DFT results

At the PBE level, the BaHfN<sub>2</sub> (11-20) surface (space group R3m, rhombohedral) (9.1 Å slab) shows a conduction band minimum below the vacuum level of 2.43 eV.